DFT results

GGA-PBEsol predicts that cubic ZrRuCoGa in F-43m has a density of states within about 0.4 eV of the Fermi energy of 0.304 states/eV per atom. MS0 predicts that orthorhombic NbWB2 in Amm2 has a density of states within about 0.4 eV of the Fermi energy of 0.344 states/eV per atom. v2-sregTM predicts that tetragonal Ba2Nb5O9 in P4/mmm (+1.5% isotropic strain within the (100) plane) has a density of states within about 0.4 eV of the Fermi energy of 0.202 states/eV per atom. rev-vdW-DF2 gives orthorhombic V2SSe3 in Pmn21 (remark: doubtful: the average over energy may be far from the value at the Fermi level itself, and can even change the other way) a density of states within about 0.4 eV of the Fermi energy of 0.632 states/eV per atom. vdW-DF-cx gives orthorhombic CoIn2 in Fddd (at 5 gigapascals) a density of states within about 0.4 eV of the Fermi energy of 0.897 states/eV per atom. optB88-vdW predicts that monoclinic Nb2Sn3Se10 in C2/m has a density of states within about 0.4 eV of the Fermi energy of 0.251 states/eV per atom. r²SCAN predicts that SrCaBi6 in Cmmm (P4/mmm order) has a density of states within about 0.4 eV of the Fermi energy of 0.481 states/eV per atom. BEEF-vdW gives orthorhombic Mn5Sn2Si in Cmmm (remark: doubtful: the average over energy may be far from the value at the Fermi level itself, and can even change the other way) a density of states within about 0.4 eV of the Fermi energy of 0.950 states/eV per atom. SG4 gives orthorhombic Au8In2SnPbSb4 in Cmmm a density of states within about 0.4 eV of the Fermi energy of 0.433 states/eV per atom. BLYP gives tetragonal Hf4CoNi3Ge4 in I-42m a density of states within about 0.4 eV of the Fermi energy of 0.638 states/eV per atom. BLYP predicts that orthorhombic MoTlOF2 in Imma (C2/m ordering) has a density of states within about 0.4 eV of the Fermi energy of 0.498 states/eV per atom. r²SCAN+SOC predicts that La2Cu2O5 in Pbam (+2.4% biaxial strain in the (001) plane, other dimensions held) has a density of states within about 0.4 eV of the Fermi energy of 0.242 states/eV per atom. r²SCAN predicts that Cd5HgO6 in C2/m has a density of states within about 0.4 eV of the Fermi energy of 0.247 states/eV per atom. HSE gives HfZr2VN4 in Cm (+1.5% uniaxial strain along [100]) a density of states within about 0.4 eV of the Fermi energy of 0.187 states/eV per atom and a maximum atom-resolved spin moment of 1.909 Bohr magnetons. GGA-PBEsol predicts that rhombohedral Mg3Pb4S7 in R-3m has a density of states within about 0.4 eV of the Fermi energy of 0.044 states/eV per atom. GGA-PBEsol gives trigonal Al3B3Sb4As2 in P3m1 a density of states within about 0.4 eV of the Fermi energy of 0.146 states/eV per atom. r²SCAN gives monoclinic Mo6MnFeAl4C4 in Cm (uniaxial [010] strain of +1.6%) a density of states within about 0.4 eV of the Fermi energy of 0.455 states/eV per atom, a spin polarization ratio near the Fermi energy of -17.59 %, a maximum atom-resolved spin moment of 2.261 Bohr magnetons, an energy relative to the unstrained structure of 2.774 meV/atom and a uniaxial normal stress (compression negative) of 4.227 GPa. SCAN+rVV10 predicts that trigonal VTi2Pt2S10 in P-3m1 has a density of states within about 0.4 eV of the Fermi energy of 0.236 states/eV per atom, a spin polarization ratio near the Fermi energy of 51.14 % and a maximum atom-resolved spin moment of 1.274 Bohr magnetons. DFT-LDA gives orthorhombic In3B3PSb5 in Pmm2 a density of states within about 0.4 eV of the Fermi energy of 0.337 states/eV per atom. GGA-PBEsol gives Zr3As4 in I-43d (-2.4% uniaxial strain along [001]) a density of states within about 0.4 eV of the Fermi energy of 0.271 states/eV per atom, an energy relative to the unstrained structure of 6.790 meV/atom and a uniaxial normal stress (compression negative) of -4.824 GPa. MS0 predicts that orthorhombic BaSrGa6AlIn in Imm2 (remark: doubtful) has a density of states within about 0.4 eV of the Fermi energy of 0.308 states/eV per atom. r²SCAN predicts that monoclinic NiPtTe10 in C2/m has a density of states within about 0.4 eV of the Fermi energy of 0.379 states/eV per atom. GGA-PBEsol gives rhombohedral Co2AgCu in R-3m (parallel spins) a density of states within about 0.4 eV of the Fermi energy of 1.073 states/eV per atom, a spin polarization ratio near the Fermi energy of -70.94 % and a maximum atom-resolved spin moment of 1.639 Bohr magnetons. GGA-PBEsol gives HfRuGe in Pnma (+1% biaxial strain in the (100) plane) a density of states within about 0.4 eV of the Fermi energy of 0.445 states/eV per atom, an energy relative to the unstrained structure of 3.518 meV/atom and a direction-averaged in-plane stress σip (positive for tension) of 3.513 GPa.